Computed values

| Formula | Space group | Theory | Absorption of a small sphere in water (400 to 700 nm) [μm²/μm³] | Absorption of a small sphere in water (700 to 1350 nm) [μm²/μm³] |
|---|---|---|---|---|
| Cu2Au2Ga | C2/c, no. 15 | r2SCAN | 22 | 2.5 |